Calculated properties

Mo (space group Im-3m, No. 229), He interstitial defect (He(i)), He dissolved from He gas into its most stable position, adjacent to 4 Mo
functional: r2SCAN
remark: not checked against measurements
solution energy without ZPE correction: 5.38 eV
E_sol (with ZPE): 5.47 eV

Al1 C1 Ti2 (space group P6_3/mmc, No. 194), Ru on the Ti site (Ru(Ti))
functional: r2SCAN
remark: not checked against measurements
solution energy of Ru relative to bulk Ru and bulk Ti: 1.27 eV

amorphous sp²-BN, one He atom, lowest-energy site in one cell, centered 3.08 Å from the nearest atom of the pristine glass, shortest contact He–B 3.08 Å
functional: rev-vdW-DF2 on r²SCAN+rVV10 geometries
remark: not checked against measurements; the glass is a bond-switching model
solution energy (relative to the free gas, negative if bound): -0.07 eV

glassy SiO2 of low density, one He atom, lowest-energy site in one cell, centered 3.11 Å from the nearest atom of the pristine glass, shortest contact He–O 3.12 Å
functional: rev-vdW-DF2 on r²SCAN+rVV10 geometries
remark: not checked against measurements; the glass is a bond-switching model
solution energy (relative to the free gas, negative if bound): -0.05 eV

Ru interstitial in hydrogenated amorphous silicon nitride (a-SiN:H, 20 at.% H), charge state +2, EF at midgap, averaged over the lowest-energy site of each cell
functional: r²SCAN+rVV10 on r²SCAN geometries
remark: not checked against measurements; the glass is a bond-switching model; the glass settled further in some cells
formation energy in the Ru-rich limit (bulk Ru reference): 4.08 eV
E_sol vs. isolated Ru atom: -2.59 eV

MoN (space group Pnma), Al on Mo's site
functional: optB86b-vdW on r²SCAN geometries
remark: not checked against measurements; the perfect host can distort, which makes this less sure
solution energy of Al relative to bulk Al and bulk Mo: -0.33 eV

FSG (SiOF) with 7 at.% F (modeled as Si36F8O68), one N2 molecule, lowest-energy site in one cell, centered 3.18 Å from the nearest atom of the pristine glass, shortest contact N–O 3.00 Å
functional: PBE0-D3(BJ) on r²SCAN+rVV10 geometries
remark: not checked against measurements; the glass is a bond-switching model
solution energy (relative to the free gas, negative if bound): -0.27 eV

HfSiO4 (amorphous), one triplet O2 molecule, lowest-energy site in one cell, centered 3.1 Å from the nearest atom of the pristine glass, shortest contact O–Hf 2.78 Å
functional: r²SCAN on r²SCAN+rVV10 geometries
remark: not checked against measurements; a learned potential made the glass; bonds of the glass change; the search can miss sites where the gas takes an electron or reacts
solution energy (relative to the free gas, negative if bound): -0.14 eV

an extra Nb atom in amorphous Ti42C17N41, relaxed from the largest voids, mean over sites
functional: PBEsol on r²SCAN geometries
remark: not checked against measurements; a learned potential made the glass
formation energy in the Nb-rich limit (bulk Nb reference): -1.55 eV

an extra Cd atom in organosilicate glass (SiCOH) with two methyl groups to three Si, charge +2, Fermi level at mid-gap, mean over cells' lowest sites
functional: HSE06 on r²SCAN geometries
remark: not checked against measurements; the glass is a bond-switching model
E_sol vs. isolated Cd atom: 2.34 eV

amorphous SiBCN containing 8 atomic percent hydrogen (modeled as Si28B24N54C8H10), one CO molecule, lowest-energy site in one cell, centered 3.14 Å from the nearest atom of the pristine glass, shortest contact O–H 2.79 Å
functional: rev-vdW-DF2 on r²SCAN+rVV10 geometries
remark: not checked against measurements; the glass is a bond-switching model; for the intact gas, which may also react with the glass
solution energy (relative to the free gas, negative if bound): -0.40 eV

Ti_i in amorphous Ta50Si20N30, largest interstitial voids as initial sites, relaxed, arithmetic mean over sites
functional: r2SCAN
remark: not checked against measurements; a learned potential made the glass
formation energy in the Ti-rich limit (bulk Ti reference): -1.13 eV

C1 Ta1 (space group Fm-3m, No. 225), nitrogen trapped by the tantalum vacancy, 5 Ta adjacent to N, host C shifted off the ideal sites, including the cost of creating the vacancy, N supplied by NH3 with H2 evolution, pure Ta as reference for the removed atom
functional: r2SCAN
remark: not checked against measurements
solution energy without ZPE correction: 5.59 eV
E_sol (with ZPE): 5.16 eV

Ta2O5 (amorphous), one N2 molecule, lowest-energy site in one cell, centered 2.46 Å from the nearest atom of the pristine glass, shortest contact N–O 2.53 Å
functional: PBE0-D3(BJ) on r²SCAN+rVV10 geometries
remark: not checked against measurements; a learned potential made the glass
solution energy (relative to the free gas, negative if bound): 0.34 eV

Ti2CN (space group I41/amd), interstitial W, an ordered alloy
functional: PBEsol on r²SCAN geometries
remark: not checked against measurements; it pushes an atom of Ti off its site
W defect formation energy (reference: elemental bulk W): 10.33 eV

Na_i in amorphous CaMgSi2O6, charge state +1, EF at midgap, averaged over the lowest-energy site of each cell
functional: r²SCAN+rVV10 on r²SCAN geometries
remark: not checked against measurements; a learned potential made the glass
formation energy in the Na-rich limit (bulk Na reference): -2.00 eV
E_sol vs. isolated Na atom: -3.13 eV